Computed values

At the HSE06 on r²SCAN geometries level, a Zn atom (neighbours O at 1.96, 1.98 and 1.98 Å; nearest metal Zn at 2.94 Å; 1.77 Å from the defect) at an O vacancy (charge +1; the missing O was bonded to 2 Ga and 1 Zn; nearest metals Zn at 1.8 Å, Ga at 1.8 Å, Ga at 2.8 Å, Ga at 3.7 Å and In at 3.9 Å) in low-density amorphous InGaZnO4 (5.24 g/cm³) (remark: a learned potential made the glass; this form is never the stable one in HSE06) shows a net s spin on the atom (in its PAW sphere) of 0.021 electrons, a net p spin on the atom (in its PAW sphere) of 0.023 electrons and a net d spin on the atom (in its PAW sphere) of 0.011 electrons.